Calculated properties

r2SCAN+D3(BJ) run on trigonal HfSnTe4 in P-3m1, under 2 GPa finished: density of states within about 0.4 eV of the Fermi level = 0.295 states/eV per atom
vdW-DF-cx run on MnCo2Ni8 in C2/m finished: net magnetic moment = 1.03 μB per atom
SevenNet-l3i5 (machine-learned potential) run on trigonal SrCd5Bi4 in P-3m1 finished: lowest optical phonon at the zone centre (negative if imaginary) = 13.60 cm⁻¹
r2SCAN+rVV10 run on orthorhombic ordered Ta3Te1.5S0.5 in Amm2 (remark: doubtful) finished: density of states within about 0.2 eV of the Fermi level = 0.607 states/eV per atom
r2SCAN run on rhombohedral Hf5Ga2C3 in R-3m, -0.8% isotropic strain within the (10-10) plane finished: density of states within about 0.2 eV of the Fermi level = 0.242 states/eV per atom, energy relative to the unstrained cell = 2.350 meV/atom, mean in-plane stress, positive in tension = -2.982 GPa
evGW@r2SCAN run on 4H-GeC in P63mc, -4.5% uniaxial strain along [0001] finished: calculated band gap = 2.64 eV
PBEsol run on MnCoGe in I4mm finished: volume = 11.6 Å³ per atom
SevenNet-l3i5+D3(BJ) (machine-learned potential) run on rhombohedral TiSHI in R3m finished: elastic constant C44 = 12.25 GPa, Poisson's ratio (Hill average) = 0.315
HSE06 run on Ba3Ni2O5 in Immm finished: largest spin moment on one atom = 0.009 μB
r2SCAN run on orthorhombic Mn15Co in Cmmm, at the lattice parameters of V15Co finished: density of states within about 0.4 eV of the Fermi level = 0.992 states/eV per atom, spin polarisation near the Fermi level = -25.33 %, largest spin moment on one atom = 3.674 μB
revTPSS run on orthorhombic MoRu5 in Cmmm, under 6 GPa finished: density of states within about 0.2 eV of the Fermi level = 1.052 states/eV per atom
rev-vdW-DF2 run on orthorhombic Li3CuI4 in Amm2 finished: mean electron effective mass = 0.27 electron masses
MACE-MPA-0 (machine-learned potential) run on SrCaNb2O6 in P4/mmm finished: shear modulus (Hill average) = 68.13 GPa, Young's modulus (Hill average) = 181.6 GPa, elastic constant C11 = 353.5 GPa, elastic constant C12 = 97.68 GPa, elastic constant C13 = 93.79 GPa, elastic constant C33 = 354.3 GPa
PET-OMat-S (machine-learned potential) run on monoclinic InGaAl4Sb2As4 in C2/m finished: formation energy = -0.05 eV per atom
MACE-MPA-0 (machine-learned potential) run on orthorhombic HfZr2VS8 in C222 finished: lowest optical phonon at the zone centre (negative if imaginary) = -125.8 cm⁻¹
r2SCAN run on hafnium tin carbide MAX phase in P6_3/mmc finished: formation energy = -0.88 eV per atom
PBEsol run on tetragonal Li2CuPS4 in I-42m finished: calculated band gap = 1.72 eV
SCAN run on rhombohedral ordered In0.2Al0.8P0.8Sb0.2 in R3m, +2% isotropic strain within the (0001) plane finished: hole mass (harmonic mean over directions) = 0.283 m_e
PBEsol run on Pd5Cu in P-62m finished: density of states within about 0.2 eV of the Fermi level = 1.856 states/eV per atom, shear modulus (Hill average) = 48.34 GPa, Young's modulus (Hill average) = 134.0 GPa, elastic constant C11 = 269.5 GPa, elastic constant C12 = 182.5 GPa, elastic constant C13 = 139.6 GPa
r2SCAN run on hexagonal Mn6Ge2P in P-62m, ferromagnetic (remark: doubtful: it relaxed to a cell whose proportions differ from the given one's by over 8%) finished: net magnetic moment = 1.98 μB per atom
rev-vdW-DF2 run on triclinic TaMo4Se10 in P1, under 4.5 GPa finished: volume = 19.1 Å³ per atom
r2SCAN run on cubic MgLa3O in Pm-3m finished: lattice constant a = 5.123 Å, density = 5.645 g/cm³, mean distance to the nearest neighbour = 2.774 Å, shortest distance from Mg to its first shell of neighbours = 3.622 Å, longest distance from Mg to its first shell of neighbours = 3.622 Å
r2SCAN run on MgMn6Se5Te2 in R3m, on the lattice of MgZn6Se5Te2 finished: density of states within about 0.4 eV of the Fermi level = 0.183 states/eV per atom, spin polarisation near the Fermi level = -79.69 %, largest spin moment on one atom = 4.455 μB
LAK run on rhombohedral tin carbide in R3m finished: calculated band gap = 1.43 eV